Computed values

Calculations on AlNbHfC (space group P-6m2, No. 187) (P-6m2 ordering, 0% unlike pairs) with DFT (PBE) yield a V/N of 15.7 Å³ per atom. With DFT (PBE), we obtain for Ga9Ni3Y2 (space group Cmcm, No. 63) an enthalpy of formation of -0.50 eV per atom. With DFT (PBEsol), we obtain for Al4P3As (space group Pm) a minimum first-shell coordination distance d_min of Al of 2.364 Å and a distance from Al to its farthest first-shell neighbor of 2.451 Å. Calculations on SnCdS2 (space group R-3m, No. 166) with PET-OMat-S (machine-learned potential) yield a single-crystal elastic constant C44 of 23.62 GPa, a Poisson's ratio (Hill) of 0.337, a longitudinal sound speed in the polycrystalline material of 4.118 km/s, a transverse acoustic velocity v_T in polycrystalline form of 2.043 km/s and a Θ_D (elastic) of 240.1 K. Calculations on Ni3PtCo3 (space group R3m, No. 160) (-1% [0001] uniaxial strain) with DFT (PBEsol) yield a magnetic moment per atom of 1.01 μB/atom. With DFT (PBEsol), we obtain for Nb3TaAs2P2 (space group Pmm2, No. 25) (-1.2% [001] uniaxial strain) a DOS within ~0.2 eV of E_F of 0.165 states/eV per atom, a strain-induced change in total energy of 1.548 meV/atom and a stress along the uniaxial loading direction (positive for tension) of -2.397 GPa. In experiments on Fe (γ (fcc), Fm-3m), the ordered moment is 0.7 μB (for Fe, approximate, metastable γ-Fe at low temperature). With DFT (PBEsol), we obtain for Fe (space group I4/mmm, No. 139) a DOS within ~0.4 eV of E_F of 1.289 states/eV per atom and a maximum local spin moment of 1.476 Bohr magnetons. With vdW-DF-C09, we obtain for SnRuSr2O6 (space group I4/m, No. 87) a magnetic moment per atom of 0.20 μB/atom. With DFT (PBE), we obtain for TlW3O9 (space group P6mm, No. 183) (-3.6% (10-10) biaxial strain) a theoretical bandgap energy of 0.00 eV. With DFT (PBEsol), we obtain for ordered Si0.5Ge0.5 (space group P63mc, No. 186) (-1.5% (0001) biaxial strain) (remark: doubtful: the gap is so narrow that the bands may be inverted) a hole effective mass (harmonic mean over directions) of 0.118 m0. With DFT (PBEsol), we obtain for ordered MnSe0.5Te0.5 (space group R3m, No. 160) (magnetic moments reversed on every other (0001) plane) a crystal density of 5.145 g/cm³ and an average nearest-neighbor distance of 2.481 Å. With GW (G0W0@PBE), we obtain for Cu7InO4 (space group C2/m, No. 12) a theoretical min. direct gap of 0.743 eV.